* H-decorated V_N near the interface between SiO2 and GaN(1-100), 0.5 Å deep in GaN, measured from interface 1: DFT-HSE06 (remark: one site in one model; one charge is only metastable; the passivant doesn't stay bonded at the defect; includes a wider rearrangement of the stack; this method missed its lab check) trap energy E_T − E_V for the -1/-2 transition, with respect to the GaN valence band 3.62 eV
* hexagonal GaN, iridium at the gallium position, charge 0, spin 1, about Cs symmetry, nucleus: Ga with 4 N at 1.94 to 1.97 Å, 3.26 Å from the atom with the most spin: PBEsol on HSE06 geometries ⁶⁹Ga quadrupolar coupling constant C_Q 6.81 MHz, Voronoi spin population of the atom 0.005 electrons